Computed values

According to DFT-r2SCAN, a Hg substitutional on In (HgIn) in Ga$_2$In$_2$Mg (No. 127) (on 1 of 12 sublattice sites) has a substitutional energy of 0.2 eV.
According to DFT-PBEsol, a neutral vacancy on the Al sublattice (VAl) (next to 5 Cu and 3 Ru) in Al$_3$Cu$_8$Ru (No. 156) (48-site supercell, all Δμ = 0 relative to the elemental phases) has a ΔE$_f$ of 2.1 eV.
At the DFT-r2SCAN level, the (110) surface of O$_6$V$_2$Zn (No. 38) (5.6 Å thin film) shows an ionisation energy of 7.8 eV.
According to DFT-r2SCAN, a neutral vacancy on the Y sublattice (VY) (next to 2 P and 3 S) in P$_3$S$_4$Y$_8$ (No. 12) (cell size N$_{atoms}$ = 30) has a DOS near E$_F$ (about ±0.4 eV) of 0.337 states/eV per atom.
At the DFT-r2SCAN level, an Ag substitutional on Nb (AgNb) in Nb$_3$Te$_4$ (No. 176) (on 1 of 12 sublattice sites) shows a substitutional energy of 1.7 eV.
At the r2SCAN+rVV10 level, a freestanding sheet of berndtite (S$_2$Sn) (No. 164) (1-layer) shows a directionally averaged hole effective mass (harmonic mean) of 0.462 m₀.
At the DFT-HSE06 level, NP-LaPdSn shows a DOS near E$_F$ (about ±0.4 eV) of 0.570 states/eV per atom.
According to DFT-HSE06, the (110) surface of CoPtZn$_2$ (No. 225) (4.2 Å thin film) has an E$_{vac}$ − E$_F$ of 4.4 eV.
At the DFT-r2SCAN level, the (0001) surface of Co$_9$NbTa$_2$ (No. 166) (12.3 Å thin film) shows an E$_{vac}$ − E$_F$ of 5.0 eV.
At the MS0 level, Nb2TiVS8 (Cmmm) (remark: doubtful: it includes the strain energy of another functional's geometry) shows a heat of formation of -0.9 eV per atom.
According to DFT-r2SCAN, the (11-20) surface of HgInPSe (R3m) (10.5 Å film) has an ionisation energy of 5.5 eV.
According to HISS, Fe$_4$Ge$_6$Hf (No. 121) has a computed E$_{gap}$ of 0.8 eV.
According to DFT-PBEsol, the (001) surface of In$_2$Se (No. 63) (9.0 Å thin film) has an E$_{vac}$ − E$_F$ of 4.0 eV.
At the DFT-r2SCAN level, RbPbTlBr6 (P312) shows a mean atomic volume of 40 Å³ per atom.
According to r2SCAN+SOC, As substituting for Sb in Hf5Ga2Sb (Fmmm) (1 in 4) has a DOS near E$_F$ (about ±0.4 eV) of 0.923 states/eV per atom.
According to DFT-PBEsol, a neutral vacancy on the Cd sublattice (VCd) (site 2 of 5) in Cd$_5$S$_6$Zn (No. 6) (24-site supercell, all Δμ = 0 relative to the elemental phases) (remark: doubtful) has a ΔE$_f$ of 3.9 eV.
At the DFT-PBEsol level, the (010) surface of HfN$_6$Y$_5$ (No. 12) (15.2 Å thin film) shows a DOS near E$_F$ (about ±0.2 eV) of 0.219 states/eV per atom.
According to DFT-r2SCAN, a neutral vacancy on the N sublattice (VN) (site 1 of 3) in Al$_5$As$_3$BN$_3$ (No. 156) (cell size N$_{atoms}$ = 48) has a DOS near E$_F$ (about ±0.4 eV) of 0.120 states/eV per atom.
At the rev-vdW-DF2 level, the (11-20) surface of ScHf2N3 (P-3m1) (9.5 Å film) shows an E$_{vac}$ − E$_F$ of 3.4 eV.
According to DFT-PBEsol, a neutral vacancy on the Sn sublattice (VSn) in O$_2$ScSn (No. 166) (cell size N$_{atoms}$ = 28) has a DOS near E$_F$ (about ±0.4 eV) of 0.104 states/eV per atom.
At the DFT-r2SCAN level, the (110) surface of InLaPo$_2$ (No. 38) (9.7 Å thin film) shows a computed E$_{gap}$ of 0.5 eV.
At the DFT-HSE06 level, a Sb substitutional on Sn (SbSn) in SiSn$_2$Ti$_3$Zr$_3$ (No. 189) (25% Sb doping) shows a DOS near E$_F$ (about ±0.4 eV) of 0.317 states/eV per atom.
According to DFT-r2SCAN, the (11$\bar{2}$0) surface of CePPd (No. 194) (4.1 Å thin film) has an ionisation energy of 3.6 eV.
At the DFT-PBEsol level, a Pd substitutional on Cu (PdCu) in Cu$_2$MgY (No. 225) (3.12% Pd doping) shows a DOS near E$_F$ (about ±0.4 eV) of 0.633 states/eV per atom.
According to HSE12s, the (11$\bar{2}$0) surface of BaP$_2$Pt$_2$Y (No. 164) (6.2 Å thin film) has a computed E$_{gap}$ of 0.0 eV.
At the DFT-HSE06 level, the (11$\bar{2}$0) surface of F$_6$KRh (No. 166) (3.8 Å thin film) (remark: doubtful: this k-mesh is coarse for a metal) shows an electron affinity of 7.6 eV.
At the DFT-r2SCAN level, the (001) surface of N$_3$Ti$_2$Zr$_2$ (No. 12) (10.2 Å thin film) shows an E$_{surf}$ of 2.1 J/m^2.
According to DFT-PBEsol, the (10$\bar{1}$1) surface of Fe$_3$Ga$_2$ (No. 166) (6.7 Å thin film) has a mean nearest-neighbour distance of 2.430 Å, an extent of the slab's atomic coordinates along the surface normal of 5.933 Å and a minimum interatomic distance of 2.387 Å.
At the DFT-HSE06 level, neutral interstitial Ca ($\mathrm{Ca_{i}}$) in Ag$_9$Ca$_2$Sr (No. 12) (36-site supercell, all Δμ = 0 relative to the elemental phases) (remark: doubtful: it includes the strain energy of another functional's geometry) shows a ΔE$_f$ of 2.3 eV.
At the r2SCAN+D3(BJ) level, the (100) surface of Mg4CuZn (I422) (13.1 Å film) shows a DOS near E$_F$ (about ±0.2 eV) of 0.405 states/eV per atom.
At the r2SCAN+D3(BJ) level, LaPt$_2$SiZn (No. 129) shows a DOS near E$_F$ (about ±0.4 eV) of 0.647 states/eV per atom.
According to DFT-r2SCAN, Al$_5$CuNi$_4$ (No. 123) has a heat of formation of -0.6 eV per atom.